{"compound": "PdNi5Co6Fe4", "space_group": "#1", "method": "DFT (PBEsol)", "remark": "doubtful: the cells may differ in a second way, such as a distortion that only some of them made, so their differences needn't come from the stated change", "ΔE_mix vs. C2/m Fe2Co3Ni3 and C2/m Fe2Co3Pd3 [meV atom⁻¹]": 11.05}